Simulation summary

According to DFT-PBEsol, BiSbS₃ (C2) (+3% biaxial strain in the (001) plane) has an a of 10.20 angstrom, a length of lattice vector b of 7.668 angstrom, a unit-cell parameter c of 6.853 angstrom, a mass per unit volume of 5.524 g/cm^3, a mean nearest-neighbor separation of 2.554 angstrom and a shortest center-to-vertex distance in the Bi coordination polyhedron of 2.625 angstrom.
At the rVV10 level, 2H-tungsten(IV) selenide shows an a of 3.352 angstrom, a unit-cell parameter c of 13.18 angstrom, a mass per unit volume of 8.849 g/cm^3 and a mean nearest-neighbor separation of 2.574 angstrom. Experimentally, it has a = 3.28 Å and a density of 9.2 g/cm³ (hexagonal, 298 K).
According to rev-vdW-DF2, ScGe₂SbTe₅ (P3m1) (+2% biaxial strain in the (0001) plane) has an a of 4.299 angstrom, a unit-cell parameter c of 16.77 angstrom, a mass per unit volume of 5.876 g/cm^3, a mean nearest-neighbor separation of 2.950 angstrom, a shortest center-to-vertex distance in the Sb coordination polyhedron of 2.992 angstrom and a maximum first-shell Sb–neighbour separation r_max of 3.279 angstrom.
According to DFT-PBEsol, BiAgO₂ (C2/m) (+1.2% uniaxial strain along [001]) has an a of 12.37 angstrom, a length of lattice vector b of 3.527 angstrom, a unit-cell parameter c of 6.693 angstrom, a mass per unit volume of 8.023 g/cm^3, a mean nearest-neighbor separation of 2.065 angstrom and a shortest center-to-vertex distance in the Ag coordination polyhedron of 2.019 angstrom.
According to DFT-PBE, hexagonal zinc telluride (P6₃mc) has an a of 4.360 angstrom, a unit-cell parameter c of 7.176 angstrom, a mass per unit volume of 5.426 g/cm^3, a mean nearest-neighbor separation of 2.675 angstrom, a shortest center-to-vertex distance in the Te coordination polyhedron of 2.675 angstrom and a maximum first-shell Te–neighbour separation r_max of 2.682 angstrom. As measured, it has a = 4.31, c = 7.09 Å (hexagonal high-temperature form, high-temperature form, above 430 C). As measured, ZnTe (zincblende, F-43m) has a density of 5.7 g/cm³.
At the DFT-PBEsol level, SnSiO₄ (Cmmm) (-2% biaxial strain in the (001) plane) shows an a of 6.150 angstrom, a length of lattice vector b of 6.308 angstrom, a unit-cell parameter c of 2.999 angstrom, a mass per unit volume of 6.017 g/cm^3, a mean nearest-neighbor separation of 1.823 angstrom and a shortest center-to-vertex distance in the Si coordination polyhedron of 1.726 angstrom.
At the DFT-PBE level, In₂Sr (P6₃/mmc) (+2% uniaxial strain along [1-100]) shows an a of 5.167 angstrom, a unit-cell parameter c of 8.117 angstrom, a mass per unit volume of 5.689 g/cm^3, a mean nearest-neighbor separation of 3.156 angstrom, a shortest center-to-vertex distance in the In coordination polyhedron of 3.039 angstrom and a maximum first-shell In–neighbour separation r_max of 3.869 angstrom.
According to DFT-PBE, SnHfO₄ (Cmmm) has an a of 6.847 angstrom, a length of lattice vector b of 6.897 angstrom, a unit-cell parameter c of 3.223 angstrom, a mass per unit volume of 7.882 g/cm^3, a mean nearest-neighbor separation of 2.093 angstrom and a shortest center-to-vertex distance in the Sn coordination polyhedron of 2.099 angstrom.
According to PBE+D3(BJ), VMoS2Se2 (P3m1) (+1.5% biaxial strain in the (0001) plane) has an a of 3.263 angstrom, a unit-cell parameter c of 12.05 angstrom, a mass per unit volume of 5.516 g/cm^3, a mean nearest-neighbor separation of 2.427 angstrom, a shortest center-to-vertex distance in the V coordination polyhedron of 2.352 angstrom and a maximum first-shell V–neighbour separation r_max of 2.498 angstrom.
According to DFT-PBEsol, Ni₉Fe₂Mn (P3̄m1) (+1.5% biaxial strain in the (0001) plane) has an a of 5.016 angstrom, a unit-cell parameter c of 6.006 angstrom, a mass per unit volume of 8.816 g/cm^3, a mean nearest-neighbor separation of 2.461 angstrom, a shortest center-to-vertex distance in the Fe coordination polyhedron of 2.462 angstrom and a maximum first-shell Fe–neighbour separation r_max of 2.508 angstrom.
At the DFT-PBE level, silicon(IV) oxide (Pna2₁) (-1.5% uniaxial strain along [001]) shows an a of 5.148 angstrom, a length of lattice vector b of 7.126 angstrom, a unit-cell parameter c of 5.020 angstrom, a mass per unit volume of 2.167 g/cm^3, a mean nearest-neighbor separation of 1.625 angstrom and a shortest center-to-vertex distance in the O coordination polyhedron of 1.625 angstrom. Experiment gives unstrained SiO2 (γ-tridymite (orthorhombic)) a density of 2.26 g/cm³ (293 K).
According to DFT-r2SCAN, Sr2CaZr3O9 (P4/mmm) (at 4.5 GPa) has an a of 4.104 angstrom, a unit-cell parameter c of 12.31 angstrom, a mass per unit volume of 5.071 g/cm^3 and a mean nearest-neighbor separation of 2.217 angstrom.